Formula  Theory  Remark  Result
R-3c LaCuO3(11-20) on F-43m ZnS(110)  r2SCAN+rVV10  this method failed a lab check: work of separation  work of separation 1.31 J/m^2
MgTiO3 (01-12) (R-3) grown on GaN (11-20) (P63mc)  r2SCAN+rVV10  -  work of separation 2.51 J/m^2; shortest distance across the interface 1.90 angstrom; interface dipole -0.789 eV